Computed values

formula	space group	case	theory	remark	result
monoclinic HfO<sub>2</sub>	-	tantalum substitutional on hafnium paired with a barium substitutional on hafnium, charge 0, spin 1/2, about C1 symmetry, nucleus: O with 2 Hf at 2.00 to 2.06 Å, 1 O at 2.04 Å and 1 Ba at 2.45 Å, 2.04 Å from the atom with the most spin	r2SCAN on HSE06 geometries	this charge is never the stable one	electric quadrupole interaction constant eQV_zz/h of O-17 -5.93 MHz; atomic spin population (Voronoi partitioning) 0.419 electrons
MgO	Fm-3m	boron substitutional on magnesium paired with a boron substitutional on magnesium, charge +1, spin 1/2, about C2 symmetry, nucleus: O with 1 B at 1.49 Å and 5 Mg at 2.10 to 2.41 Å, 1.49 Å from the atom with the most spin, mean of 2 alike	r2SCAN on HSE06 geometries	this charge is never the stable one	electric quadrupole interaction constant eQV_zz/h of O-17 -4.47 MHz; atomic spin population (Voronoi partitioning) 0.059 electrons
quartz (SiO<sub>2</sub>)	P3<sub>2</sub>21	lithium interstitial defect paired with a tin substitutional on silicon, charge 0, spin 1/2, about C1 symmetry, nucleus: O with 1 Si at 1.60 Å, 1 Li at 1.86 Å and 1 Sn at 2.07 Å, 2.07 Å from the atom with the most spin	r2SCAN on HSE06 geometries	-	electric quadrupole interaction constant eQV_zz/h of O-17 -4.48 MHz; atomic spin population (Voronoi partitioning) 0.006 electrons
ZrSiO4	I41/amd	vacancy of O next to a vacancy of O, charge +1, spin 1/2, about C2v symmetry, nucleus: O with 1 Si at 1.65 Å and 2 Zr at 2.12 to 2.25 Å, 3.85 Å from the atom with the most spin, mean of 2 alike	PBEsol on HSE06 geometries	the sign means little, as η is near 1	electric quadrupole interaction constant eQV_zz/h of O-17 2.98 MHz
wurtzite ZnO	P6<sub>3</sub>mc	sodium substitutional on zinc paired with a silver substitutional on zinc, charge -1, spin 1/2, about Cs symmetry, nucleus: O with 3 Zn at 1.94 to 1.95 Å and 1 Ag at 2.26 Å, 2.26 Å from the atom with the most spin, mean of 2 alike	r2SCAN on HSE06 geometries	sensitive to the k-mesh; the sign means little, as η is near 1	electric quadrupole interaction constant eQV_zz/h of O-17 -1.01 MHz
alpha-Al2O3	R-3c	Zr on Al's site next to interstitial H, charge +1, spin 1/2, about C1 symmetry, nucleus: O with 1 H at 1.59 Å and 4 Al at 1.90 to 2.04 Å, 1.59 Å from the atom with the most spin	r2SCAN on HSE06 geometries	this charge is never the stable one	electric quadrupole interaction constant eQV_zz/h of O-17 1.66 MHz; atomic spin population (Voronoi partitioning) 0.162 electrons
m-ZrO<sub>2</sub>	-	tungsten substitutional on zirconium, charge -1, spin 3/2, about C1 symmetry, nucleus: O with 3 Zr at 2.09 to 2.16 Å, 2.76 Å from the atom with the most spin	r2SCAN on HSE06 geometries	-	electric quadrupole interaction constant eQV_zz/h of O-17 1.41 MHz; atomic spin population (Voronoi partitioning) 0.055 electrons
HfZrO4	Pc	W on Hf's site next to interstitial O, polar orthorhombic phase, Hf and Zr in alternate (001) planes, charge +1, spin 1/2, about C1 symmetry, nucleus: O with 1 W at 1.91 Å, 1 O at 1.97 Å, 1 Hf at 2.18 Å and 1 Zr at 2.46 Å, part of the defect, 1.97 Å from the atom with the most spin	PBEsol on HSE06 geometries	this charge is never the stable one; the sign means little, as η is near 1	electric quadrupole interaction constant eQV_zz/h of O-17 3.88 MHz
β-Ga<sub>2</sub>O<sub>3</sub>	-	iron substitutional on gallium paired with an aluminum substitutional on gallium, charge +1, spin 2, on the Ga site with 6 O at a mean 2.00 Å and the Ga site with 6 O at a mean 2.00 Å, about C1 symmetry, nucleus: O with 1 Fe at 1.86 Å, 1 Ga at 1.90 Å and 1 Al at 1.99 Å, 1.86 Å from the atom with the most spin	r2SCAN on HSE06 geometries	the ground state is unsure; the sign means little, as η is near 1	electric quadrupole interaction constant eQV_zz/h of O-17 5.11 MHz
hafnon (HfSiO<sub>4</sub>)	-	fluorine substitutional on oxygen paired with an aluminum substitutional on silicon, charge +1, spin 1/2, about C1 symmetry, nucleus: O with 1 Si at 1.63 Å and 2 Hf at 2.11 to 2.31 Å, 2.76 Å from the atom with the most spin	r2SCAN on HSE06 geometries	-	electric quadrupole interaction constant eQV_zz/h of O-17 2.56 MHz; atomic spin population (Voronoi partitioning) 0.044 electrons